Simulation summary

With LAK ΔSCF on r2SCAN geometries, we obtain for an In atom (neighbours O at 2.04, 2.09, 2.16, 2.21, 2.38 and 2.43 Å; nearest metal Ga at 3.07 Å) in amorphous InGaZnO4 of low density (5.24 g/cm³) (defect-free, quenched sample 7) (remark: not checked against measurements; a learned potential made the glass) a core-level In 3d binding-energy shift (relative to its element's mean in the defect-free film) of -0.14 eV.